Computed values

r²SCAN predicts that TiFe2Co2Au in Imm2, #44 (+1% biaxial strain parallel to (001)) (remark: doubtful) has a total magnetic moment per atom of 1.22 μB/atom. r²SCAN gives MnGa4 in Im-3m a total magnetic moment per atom of 0.00 μB/atom. BEEF-vdW gives MnFeCo2Ni8 in Fmm2, #42 a total magnetic moment per atom of 1.19 μB/atom. PBE0 gives Sr2LaRuO6 in R-3, #148 (remark: not the ground state) a total magnetic moment per atom of 0.30 μB/atom. r2SCAN+rVV10 predicts that ZrMnAu4 in C2/m, #12 has a total magnetic moment per atom of 0.74 μB/atom. HSE06 gives CrNi5 in Cmmm, #65 (cell parameters taken from WNi5) (remark: doubtful: the cell isn't fully relaxed) a total magnetic moment per atom of 1.28 μB/atom. r²SCAN predicts that CoPtH6 in R-3, #148 has a total magnetic moment per atom of 0.12 μB/atom. r2SCAN+rVV10 predicts that Hf3Fe2CoPt6 in C2/m, #12 has a total magnetic moment per atom of 0.44 μB/atom.